Simulation summary

orthorhombic In2GaP3 (Imm2, no. 44) was studied in DFT-LDA, where its formation energy equals -0.3 eV per atom.